Crystal & Space group & System & Functional & Remark & Net spin on the atom (in its Voronoi cell) [electrons] \\
\hline
diamond cubic Si & Fd$\bar{3}$m, cubic & substitutional Ga paired with substitutional Ga, charge -1, spin 1/2, about D3d symmetry, nucleus: Si with 4 Si at 2.35 to 2.36 Å, 5.87 Å from the atom with the most spin, mean of 6 alike & DD-PBE0 on HSE06 geometries & - & 0.012 \\
monoclinic HfO$_2$ & - & Hf-site Si paired with an O vacancy, charge -1, spin 1/2, on the O site with 3 Hf at a mean 2.08 Å, about C1 symmetry, nucleus: Hf with 7 O at 2.03 to 2.25 Å, 3.41 Å from the atom with the most spin & r2SCAN on HSE06 geometries & - & 0.010 \\
4H-SiC & P63mc & Cl on C's site next to interstitial H, 4H polytype, charge -1, spin 1/2, on the hexagonal site of C, about C1 symmetry, nucleus: Si with 3 C at 1.83 to 1.84 Å, 1 Cl at 2.47 Å and 2 Si at 2.64 Å, with the most spin & PBEsol on HSE06 geometries & - & 0.236 \\
low quartz (SiO$_2$) & - & O vacancy, charge -1, spin 1/2, about C1 symmetry, nucleus: Si with 3 O at 1.67 to 1.70 Å and 1 Si at 2.43 Å, with the most spin & r2SCAN on HSE06 geometries & a lower, rearranged state exists & 0.376 \\